Calculated properties

We ran LDA on orthorhombic Ge1 Si21 Sn2 (No. 35) (remark: doubtful: it includes the strain energy of another functional's geometry) and found that its ΔH_f is 0.16 eV per atom.
When the (010) surface of Ta3CN2 (Amm2) (4.6 Å film) is calculated with PW91, the workfunction is 4.42 eV.
When the (11-20) surface of GaAlN2 (P3m1) (6.3 Å film) is calculated with HSE06@PBE, the calculated E_g (direct) is 3.405 eV.
When a neutral Al vacancy (next to 1 As and 3 P) in Al5P4As (Cm) (30-atom cell, from the pure elements) is calculated with PBEsol (remark: doubtful: it relaxed to a cell whose proportions differ from the given one's by over 8%), the ΔE_f is 4.83 eV.
When Zn_Au in cubic rubidium auride (RbAu) (No. 221) (1 in 16) is calculated with r2SCAN+D4 (remark: doubtful), the total spin magnetic moment of the cell is 0.250 μ_B and the maximum site-projected spin moment is 0.040 μ_B.
We ran revTPSS on As_P in ZB indium(III) phosphide (1 in 16) (remark: doubtful: it includes the strain energy of another functional's geometry) and found that its substitution energy E_sub is 0.00 eV.
We ran LDA on monoclinic Al2 Ga1 In1 N1 P3 (No. 6) (remark: doubtful: the gap is so narrow that the bands may be crossed or inverted) and found that its calculated electronic band gap is 0.12 eV.
We ran PBE+D3(BJ) on monoclinic In1 S2 Se2 Ta1 (No. 6) and found that its lattice parameter a is 5.808 Å, its unit cell dimension b is 3.613 Å, its c lattice constant is 6.670 Å, its ρ is 6.147 g cm⁻³, its mean NN distance is 2.524 Å and its angle β between the conventional lattice vectors a and c is 92.22 degrees.
We ran PBE on O_N (next to 1 Si) in rhombohedral zinc silicon nitride (ZnSiN2) (No. 160) (1 in 14) and found that its lattice parameter a is 3.097 Å, its c lattice constant is 15.70 Å, its mean shortest interatomic distance from the doping site is 1.651 Å and its relative change in mean atomic volume is 0.778 %.
When a monoclinic Al2 Co1 Ni1(001) slab (No. 4) (13.7 Å film) is calculated with r2SCAN, the workfunction is 4.51 eV.
When monoclinic As1 Ga3 In2 Sb4 (No. 8) is calculated with PBEsol, the calculated electronic band gap is 0.00 eV.
When a sheet of FeCl3 (P312) (1 layer) is calculated with PBEsol (remark: doubtful: it includes the strain energy of another functional's geometry), the ΔH_f is -0.82 eV per atom.
We ran PBE on rhombohedral Li4 S1 Se1 (No. 166) and found that its lattice parameter a is 4.156 Å and its c lattice constant is 20.34 Å.
We ran r2SCAN on AlIn5P2As3Sb (Cm) and found that its ΔH_f is -0.36 eV per atom.
When PbGeCSi (P3m1) is calculated with PBEsol, the electronic DOS in a window of about ±0.2 eV centered on the Fermi energy is 0.131 states/eV per atom.
We ran PET-MAD-S 1.6 (machine-learned potential) on the (100) surface of InAl2PAs2 (I-4m2) (10.1 Å film) and found that its specific surface energy is 0.77 J m⁻².